Computed values

Compound & Symmetry & System & Method & Result \\
\hline
NaCaY$_2$Mn$_2$Zr$_2$O$_{12}$ & P1 & - & DFT (r2SCAN) & maximum local magnetic moment 3.09 μ_B; magnetic polarization J 0.35 T; spin polarization ratio at the Fermi energy (absolute value) 100 %; magnetic energy difference ΔE = E$_{other}$ − E$_{FM}$ (lowest-energy other order) 37.6 meV per magnetic atom \\
BaSb$_2$F$_{12}$ & P-1 & - & hybrid DFT (HSE06) & theoretical energy band gap 7.4 eV \\
TaPtCu & Pnma & (100) surface & DFT (r2SCAN) & workfunction 4.5 eV \\
MgB50C2 & P222 & - & DFT (r2SCAN) & enthalpy of formation 0.0 eV atom⁻¹ \\